| Formula | Symmetry | System | Theory | Remark | Result |
|---|---|---|---|---|---|
| C dangling bond (backed by three C, a C on a Si site of the top layer) with added H near the interface of SiO2 on the polar faces of 4H-SiC (model 4) | - | 1.1 Å into the 4H-SiC from interface 1, the Si face, (0001), of 4H-SiC against SiO2 | DFT (r2SCAN) | one site in one model; a lower structure may be missing; the same calculation in HSE06 missed its lab check | binding energy (positive if bound) relative to interstitial H 7.2 Å into the 4H-SiC (Fermi level at the VBM of 4H-SiC) 1.75 eV; binding energy (positive if bound) relative to interstitial H 7.2 Å into the 4H-SiC (Fermi level at mid-gap of 4H-SiC) 4.09 eV; binding energy (positive if bound) relative to interstitial H 7.2 Å into the 4H-SiC (Fermi level at the CBM of 4H-SiC) 2.91 eV |
| oxygen vacancy with incorporated nitrogen near the interface between amorphous SiO₂ and the amorphous InGaZnO₄ beneath it | - | 0.3 Å into the amorphous SiO2 from interface 1 | hybrid DFT (HSE06) | one site in one model; a nearby site is lower; a lower state of another sort isn't counted; includes a wider rearrangement of the stack; not checked against measurements | N binding energy at fixed charge state q = +2 (free-atom reference, positive = bound) 2.95 eV; binding energy of N relative to a free N atom (positive if bound), Fermi level at midgap of amorphous InGaZnO₄ 3.66 eV; energy released on binding a free N atom, with the Fermi level at the conduction-band minimum of amorphous InGaZnO₄ 5.30 eV |
| ScGe | Cmcm | (001) top surface, current along [100], single crystal with fully diffuse surfaces | r²SCAN + a Boltzmann size-effect model | not checked against measurements; its bulk resistivity comes from a calculation that missed its lab check | resistivity of a 5 nm wide square wire at 295 K 200 μΩ-cm; resistivity of a 10 nm wide square wire at 295 K 129 μΩ-cm; resistivity of a 20 nm wide square wire at 295 K 94.4 μΩ-cm |
| reaction Ru(C2H5)Cp(CO)2* → RuCp(CO)2* + C2H5* on Ru(0001) precovered with 7.5 NH per nm² | - | 1.59 nm² cell | RPBE//rev-vdW-DF2 | - | E_TS − E(gas-phase reactant) 2.20 eV; E_TS(covered) − E_TS(clean), both relative to the gas phase 1.89 eV |
| amorphous 3:1:2 indium-gallium-zinc oxide | - | Zn atom (bonded to 4 O at 1.94 to 2.08 Å), defect-free, quenched sample 1 | HSE06 on r²SCAN geometries | such values missed their lab check; a learned potential made the glass | C_Q(⁶⁷Zn) 17.9 MHz |
| amorphous Si₃N₄ surface with 4.3 NH₂ nm⁻² and 4.3 NH nm⁻² | - | HfCl4 adsorbed on a full inhibitor layer of butanal (bound by butanal → C4H8O*; 0.9 per nm²), 1.16 nm² cell | optB88-vdW//r²SCAN+rVV10 | not checked against measurements; one patch of a glass that a learned potential made; the slab has a lower form | ΔE_ads for the molecularly adsorbed state (negative = stable) -1.86 eV |
| gas-phase ion-pair formation e⁻ + GaMe2(OAc) → GaMe(OAc)⁺ + CH3⁻ + e⁻ | - | - | ωB97M-V//ωB97X-D3(BJ) | not checked against measurements | thermochemical threshold at 0 K 9.60 eV |
| an isolated pair of neutral H and Ba atoms | - | lowest electronic state found, the interaction energy over the bare nuclei's repulsion | scalar-relativistic r²SCAN | not checked against measurements | screening function φ(0.05 Å) 0.644; screening function φ(0.07 Å) 0.562; screening function φ(0.1 Å) 0.466; screening function φ(0.125 Å) 0.405; screening function φ(0.15 Å) 0.357; screening function φ(0.2 Å) 0.286 |
| the reaction Mo((CH3)3CN)2(N(CH3)2)* → Mo((CH3)3CN)2* + N(CH3)2* on Si-terminated Mo3Si(110) | - | - | r²SCAN+rVV10//rev-vdW-DF2 | this method puts whole depositions too far uphill | energy change of the surface reaction, each species adsorbed on its own -0.50 eV |
| gas-phase dissociative ionization e⁻ + Mo(NtBu)2(NMe2) → Mo(NtBu)2 + NMe2⁺ + 2 e⁻ | - | - | r²SCAN-D4//ωB97X-D3(BJ) | not checked against measurements; a ground state's spin is unsure; the ion is taken intact, though it has a lower isomer | thermochemical threshold at 0 K 12.11 eV |
| alpha-GeTe | R3m | Sb(Ge) defect | hybrid DFT (HSE06) | - | shortest Sb–Te separation, defect charge +1 2.87 Å; distance of the Sb atom from the lattice site, charge +1 0.01 Å |
| dissociation step *MoO₂(CH₃)I → *MoO₂I + *CH₃ on the (110) facet of Mo | - | - | harmonic transition-state theory on RPBE//rev-vdW-DF2 | the barrier may be too low, as DFT didn't follow the whole path | log₁₀ of the forward rate constant k_f (s⁻¹) at 200 °C 9.9; log₁₀ of the forward rate constant k_f (s⁻¹) at 300 °C 10.5; log₁₀ of the forward rate constant k_f (s⁻¹) at 400 °C 10.9 |
| product complex of the gas-phase reaction Al(CH3CH(CH3)O)(CH3)2 + Si(OH)(CH3)(OSiH3)2 → Al(OSi(CH3)(OSiH3)2)(CH3)2 + CH3CH(CH3)OH | - | singlet; second reactant: a molecular model of a silanol beside a methyl; surface modeled: a low-k organosilicate | r²SCAN-D4//ωB97X-D3(BJ) | not checked against measurements | relative enthalpy ΔH at 298 K (isolated reactants taken as zero) -150.7 kJ/mol |
| Mo(cyclo[CCHCHCHCH])Cp adsorbed on Mo/N-terminated β-Mo2N(001) | - | - | rev-vdW-DF2 | - | Bader net charge Q_ads -1.05 e; ΔΦ (after minus before adsorption) at one adsorbate per 1.62 nm² -0.41 eV; upper end of the adsorbate's harmonic vibrational spectrum 3138 cm-1 |
| gaseous CoCl2(PH3) | - | name: dichloro(phosphine)cobalt | ωB97X-D3(BJ) | - | charge on the Co atom from Hirshfeld population analysis (HPA) 0.30 e; Hirshfeld charge per Cl atom -0.30 e; Hirshfeld (stockholder) charge on the phosphane ligand 0.30 e; Hirshfeld spin on Co 2.64; unpaired spin population on each chlorine from Hirshfeld analysis 0.14; Hirshfeld spin on the phosphine ligand 0.09 |
| an adlayer of C6H6 on Si-terminated C49-TiSi2(021) (axes a < c < b) | - | 1.36 nm² cell | rev-vdW-DF2 | - | work function at a coverage of 0.7 per nm² 4.65 eV; average net Bader charge on each adsorbate at 0.7 nm^-2 0.03 e; work function at a coverage of 1.5 per nm² 4.54 eV; average net Bader charge on each adsorbate at 1.5 nm^-2 0.01 e; work function at a coverage of 2.2 per nm² 4.51 eV; average net Bader charge on each adsorbate at 2.2 nm^-2 -0.01 e |
| the aqueous cleavage of the Si-N bond of Si(OH)3-N(SiH3)2 (a cluster model of silicon nitride) by H2SO4 | - | 3 further explicit waters, etchant at 1 mol/L, its parts already together, associative path | ωB97M-V/C-PCM//B3LYP-D4 | this method missed its lab check; ωB97M-V's Si-N barriers are far below those from measured etch rates | activation free energy at 25 °C (largest rise from the reactants or any earlier minimum) 28.4 kJ/mol; lg(k/s⁻¹) per bond from Eyring theory at 25 °C and c(preassociated etchant) = 1 mol/L 7.8 |
| cluster of 2 Al atoms on TiN(111) where the next N layer is replaced in full by O | - | lowest form found, unreacted with the surface | r²SCAN+rVV10 | this method missed its lab check; an idealized termination | −E_form per atom of the adsorbed cluster, relative to isolated adatoms (positive = stable) -0.20 eV; detachment energy of one atom to an isolated adatom -0.40 eV; ΔE per atom relative to bulk metal 0.21 eV; binding energy per atom relative to free atoms (positive = bound) 3.53 eV |
| gaseous TiCp2Me | - | name: bis(cyclopentadienyl)(methyl)titanium | r²SCAN-D4//ωB97X-D3(BJ) | not checked against measurements | ionization energy without geometry relaxation 6.18 eV; IE_ad 6.17 eV; vertical electron affinity (VEA) 0.17 eV; adiabatic electron affinity 0.39 eV; first VDE of the corresponding monoanion 0.40 eV |
| a-HfO₂/a-SiO₂ between TiN(001) electrodes with 1.7 extra O atoms per nm² | - | N atom (bonded to 6 Ti at 2.09 to 2.13 Å; 3.0 Å from the defect's centre; 2.1 Å into the electrode from the electrode's outer plane against the amorphous HfO2) at O on N's site (4.2 Å into the electrode from the electrode's outer plane against the amorphous HfO2) in a stack | PBEsol ΔSCF on r²SCAN geometries | atoms' shifts narrowly missed their lab check; one small model of the interface | N 1s core-level shift relative to the same atom in the defect-free structure 0.09 eV; N 1s binding-energy shift excluding final-state screening, vs. the same atom with no defect 0.08 eV; contribution of final-state screening to the nitrogen 1s XPS shift compared with the same atom without the defect 0.01 eV |
| single gas-phase pair of neutral K and Ga atoms | - | lowest electronic state found, spin-unrestricted | scalar-relativistic r²SCAN | - | spin-squared expectation value ⟨S²⟩ at 1.1 Å 2.01; spin-squared expectation value ⟨S²⟩ at 1.2 Å 2.01; spin-squared expectation value ⟨S²⟩ at 1.3 Å 2.01; spin-squared expectation value ⟨S²⟩ at 1.4 Å 2.01; spin-squared expectation value ⟨S²⟩ at 1.5 Å 2.01; spin-squared expectation value ⟨S²⟩ at 1.6 Å 2.02 |
| gaseous SbH2(OEt) | - | name: ethoxodihydridoantimony | ωB97M-V//ωB97X-D3(BJ) | not checked against measurements | ionization energy without geometry relaxation 9.78 eV; IE_ad 8.89 eV; adiabatic electron affinity 0.05 eV; first VDE of the corresponding monoanion 1.55 eV |
| polar orthorhombic ZrO₂ (space group Pca2_1) with 12.5% of the cations replaced by Y and 6.25% of the anions replaced by F | - | stress-free, one quasi-random Zr28Y4O60F4 cell, lowest unconstrained path found for polarization reversal in 32 formula units | DFT-PBEsol | not checked against measurements | activation barrier for ferroelectric switching 40.7 meV per formula unit |
| SiH(CH₃)₃ + SiH₂Cl₂ → SiHCl(CH₃)₂ + SiH₂ClCH₃ (gas-phase ligand exchange) | - | - | ωB97M-V//ωB97X-D3(BJ) | - | transmission coefficient κ (Eckart tunneling, highest TS, 100 °C) 1; transmission coefficient κ (Eckart tunneling, highest TS, 200 °C) 1; transmission coefficient κ (Eckart tunneling, highest TS, 300 °C) 1; transmission coefficient κ (Eckart tunneling, highest TS, 400 °C) 1 |